First-principles data

The reaction Zn* + Cl* + H(Me2amd)(g) → Zn(Me2amd)* + HCl(g) (Me2amd = N,N'-dimethylacetamidinate) at a top Zn atom (originally bonded to 4 Cl) on δ-ZnCl2(100) (1.82 nm² cell) was studied in ωB97M-V//r2SCAN+rVV10 (remark: not checked against measurements), where its reaction energy of the ligand's uptake equals 0.25 eV. Within DD-r2SCAN + one-dimensional multiphonon theory with HSE06 coupling, Ga on Al's site in α-Al2O3 (R-3c) (net spin 1 μB at charge -1 and 0 μB at charge -2) (remark: one charge is never the lowest (negative U); such values missed their lab check badly, and real capture can be far faster) is found to have a direct multiphonon capture cross-section at 300 K (electron capture at charge -1) of 1.5e-15 cm². Within BEEF-vdW on rev-vdW-DF2 geometries, an ordered monolayer of the thiol C11H25NS (R-SH → RS* + ½ H2, R = 11-aminoundecyl) on bare Au(111) surface (surface density 4.58 molecules per nm², 1 in each cell) (remark: this kind of calculation missed its lab check; without the metal adatoms that real thiolates bind; such changes were mostly too negative; without the herringbone reconstruction) is found to have a change in work function on coating of -1.72 eV. the gas-phase dissociative ionization e⁻ + HfMeCl2 → HfCl2⁺ + CH3 + 2 e⁻ was studied in B2GP-PLYP-D3(BJ)//ωB97X-D3(BJ) (remark: not checked against measurements), where its thermochemical threshold energy at 0 K equals 10.58 eV. The N-H pair (N_O–Hᵢ) in m-zirconium dioxide (charge state +1, total spin 1/2, O site with CN = 3 (avg. O–Zr 2.09 Å), point group ≈ C1) was studied in r2SCAN on HSE06 geometries (remark: this charge is never the stable one), where its net spin on all the H atoms equals 0.04 electrons, its net spin on all the N atoms equals 0.72 electrons, its net spin on all the O atoms equals 0.24 electrons and its net spin on all the Zr atoms equals -0.01 electrons. the surface reaction SiCl₂(CH₃)₂_ads → SiCl(CH₃)₂_ads + Cl_ads on single-crystal Ru(0001) was studied in optB88-vdW//rev-vdW-DF2 (remark: the same calculation in rev-vdW-DF2 missed its lab check), where its activation barrier from the adsorbed reactant equals 0.67 eV and its energy of the transition state relative to the gas-phase reactant equals -0.10 eV. zinc blende AlN with Zn on 25% of the cation sites and Ta on 12.5% of the cation sites (stress-free, one quasi-random Al30Zn12Ta6N48 cell) was studied in r2SCAN+rVV10, where its mean Bader charge of Al equals 2.49 e, its mean Bader charge of Ta equals 2.46 e, its mean Bader charge of Zn equals 1.08 e and its mean Bader charge of N equals -2.14 e. The initial uptake of bis(ethylcyclopentadienyl)ruthenium after the inhibitor trimethoxy(propyl)silane (100 Pa; a layer with a one-molecule gap in each cell wherever it stays) on adsorbate-free TiN(100) versus a-Si₃N₄ with coverages of 4.3 NH₂ nm⁻² and 4.3 NH nm⁻² (precursor partial pressure 10 Pa) was studied in transition-state theory on optB88-vdW//r2SCAN+rVV10 (no better than guessing on published processes) (remark: r2SCAN+rVV10 missed its lab check on sticking probabilities; first steps on ideal surfaces, not a film's selectivity; one patch of a glass that a learned potential made; the slab has a lower form; this approach missed its lab check on selectivity), where its log10 of the uptake rate on TiN(100) over that on Si3N4 (150 °C) equals 15.0.